Simulation summary

DFT-r2SCAN gives Sr2Sb2O2Te3 (C2/m) an energy of formation of -1.53 eV per atom.
SG4 gives the (10-10) facet of RuRh3 (P6_3/mmc) (9.3 Å film) (remark: doubtful) a density of states within about 0.2 eV of the Fermi level of 1.715 states/eV per atom.
PET-OMat-S (machine-learned potential) predicts that the (110) facet of LaCuIn2 (Cmcm) (8.3 Å film) has a surface energy of 0.88 J/m².
r2SCAN+D4 gives the (010) surface of KAsF6 (C2/m) (11.5 Å film) a surface energy of 0.14 J/m².
DFT-PBEsol gives Li3MoO3F3 (R3) an elastic constant C44 of 28.87 GPa, a Poisson's ratio (Hill average) of 0.268, a longitudinal speed of sound in a polycrystal of 5.509 km/s, a transverse speed of sound in a polycrystal of 3.103 km/s and an elastic Debye temperature of 474.2 K.
DFT-PBEsol gives Hf2CrB6 (P6/mmm) a transverse speed of sound in a polycrystal of 4.866 km/s and an elastic Debye temperature of 762.3 K.
DFT-PBEsol predicts that Hf2B3 (Cmcm) (remark: without LO-TO splitting) has a top optical phonon of 791 cm⁻¹.
DFT-HSE06 predicts that the (001) facet of BiBO3 (P2_1/c) (7.9 Å film) has a surface energy of 0.40 J/m².
DFT-PBEsol gives K2CdGeO4 (I-4) a volume of 16.5 Å³ per atom.
PET-MAD-S 1.6 (machine-learned potential) gives a neutral Zn vacancy (site 1 of 3) in PtZn3 (C2/m) (32-atom cell, Pt-rich) a defect formation energy of 0.10 eV.
DFT-r2SCAN predicts that the (11-20) facet of SrHfB2C2 (P-3m1) (8.9 Å film) has a density of states within about 0.2 eV of the Fermi level of 0.298 states/eV per atom.
LAK gives BeAg2SiTe4 (I-4) a volume of 29.8 Å³ per atom.
SOGGA gives a Pt-on-Au substitution (10-fold site) in Au2CuSn (R3m) (1 in 16) a density of states within about 0.4 eV of the Fermi level of 0.355 states/eV per atom.
DFT-PBEsol gives Ta2AlC (R3m) a density of states within about 0.2 eV of the Fermi level of 0.335 states/eV per atom, a mean Fermi velocity of 5.632 10⁵ m/s, a shear modulus (Hill average) of 131.1 GPa, a Young's modulus (Hill average) of 324.5 GPa, an elastic constant C11 of 372.2 GPa and an elastic constant C12 of 121.3 GPa. Experiment gives Ta2AlC (211 MAX phase, P63/mmc) a shear modulus of 121 GPa and a Young's modulus of 292 GPa.
r2SCAN+rVV10 predicts that NbFeNiGa (I-4m2) has a density of states within about 0.2 eV of the Fermi level of 0.392 states/eV per atom and a mean Fermi velocity of 2.048 10⁵ m/s.
DFT-r2SCAN gives a neutral O vacancy (site 3 of 4) in MgNiP2O7 (C2) (33-atom cell) a mean outward shift of the defect site's first shell of neighbours of -0.039 Å and a largest shift of a host atom of 0.603 Å.